- an O vacancy near the interface of amorphous HfO2 on amorphous In3GaZn2O8, 1.2 Å into the amorphous HfO2 from interface 2, total charge +1, reaction: H in the O vacancy → the vacancy + H on a nearby anion: r2SCAN meta-GGA (remark: one path at one site in one model; the products have a lower arrangement; not checked against measurements) reverse reaction barrier 0.31 eV, reaction energy, ΔE 1.38 eV
- Mg_W defect 2.2 Å below the W(110) surface: rev-vdW-DF2 height of the magnesium atom over the uppermost atoms of the pristine surface -2.17 Å, distance of Mg from the ideal lattice position 0.00 Å, r(Mg–nearest W) 2.78 Å, Bader effective charge of Mg 1.50 e, maximum relaxation distance of any host atom 0.11 Å